According to r2SCAN+rVV10, C₁₂H₂₈N₆NiO₆ (P1̄) has an electron density-of-states effective mass of 6.7 m0, an effective density of states in the conduction band at room temperature of 4.4e+20 per cm³, an E(next same-spin CB) − E(lowest CB) of 0.06 eV, an E_CBM(opposite spin) − E_CBM of 0.03 eV, a hole mass of 4.8 m0 and a density-of-states mass m_d* for holes of 3.4 m0.
According to r²SCAN, LiBa₂Si₃ (Fddd) has a hole effective mass along b of 1.6 m0, a hole effective mass along c of 2.0 m0 and a m_h* along a of 3.2 m0.
According to HSE, Cs₃NaV₂Br₉ (C2/m) has a size of the largest magnetic moment inside any vanadium atomic sphere of 2.50 μB.
According to r2SCAN+rVV10 shifted to the HSE06 gap, ZnInCl₃ (Cc) has a direct absorption edge (α = 1 μm⁻¹) of 4.45 eV, a calculated absorption onset relative to the band gap of 0.06 eV, a direct absorption edge (α = 10 μm⁻¹) of 4.55 eV, a 589 nm absorption coefficient due to k-conserving transitions of 0.00 per μm and a maximum theoretical PV efficiency for a 0.5-micrometer-thick absorber (direct absorption only) of 0.0 %.
According to r²SCAN, InGa2F9 (P321) has a bulk modulus of 29 GPa.
At the r²SCAN level, Na3U2TiN6 (C2/m) shows a ΔH_f of -1.22 eV atom⁻¹.
According to r²SCAN, the Mössbauer signal from 121Sb nuclei in Cr₂Sb₃ (C2/m) has a site-averaged isomer shift δ_IS (rel. to InSb) of -0.48 mm/s.
At the r²SCAN level, La₂Pt₆P₃ (I4₁/amd) shows a V/N of 18.2 Å^3/atom.